Computed values

[PBEsol] alpha-cristobalite SiO2 (101) surface carrying 4.9 × 10¹⁴ single silanols/cm², band of the Si-H stretch of SiH2 bonded to two O (2 modes per cell) at the reacting site after the step O-SiH2I* + H2O → O-SiH2(OH)* + HI (earlier: SiH2I2 binds at O-H and loses I as HI), A_cell = 1.6 nm² (remark: the product may have lower forms): ⟨d⟩ of the stretching bonds = 1.490 Å
[PBEsol] otherwise pristine 2×1-reconstructed silicon (001) surface, band of the Ge-H stretch of GeH bonded to three Si (one mode per cell) at the reacting site before the step Cl* + H* → HCl(g) (at neighbouring atoms of two dimers in one row (Si-Cl and Ge-H)), A_cell = 2.4 nm²: ⟨d⟩ of the stretching bonds = 1.541 Å